MgCd3Te4 (space group Amm2, #38) / r2SCAN and r2SCAN+rVV10 / electronic permittivity: 6.71 / ionic permittivity: 2.78 / refractive index: 2.59 / birefringence: 0.004 / reflectance below the gap: 0.196 / electronic polarisability: 42.9 Å³ per formula unit